Calculated properties

crystal; symmetry; system; experiment; functional; calculated band gap [eV]
zinc blende CdS; F-43m, cubic; biaxial ε_∥ = -1.2%, (001) plane; unstrained CdS (zincblende, F-43m): band gap = 2.4 eV (300 K, direct); DFT-HSE06; 1.84
cubic BaCl2; Fm-3m; -; -; PBE+D3(BJ); 5.65
NaNbN2; R-3m; -; -; DFT (LDA); 0.95
Hf₂NbCN₂; P-3m1, trigonal; -; -; RPBE; 0.00
zinc blende BeSe; F-43m, cubic; 12 GPa; BeSe (F-43m) at ambient pressure: band gap = 4.2 eV; HSE06@PBE; 3.16
SnAs; I4mm, tetragonal; -; -; DFT (LDA); 0.00
NaInS2; R-3m; -; band gap = 2.3 eV; DFT-HSE06; 2.84
half-Heusler HfPtGe; F-43m; -; -; GW (G₀W₀@PBE); 1.50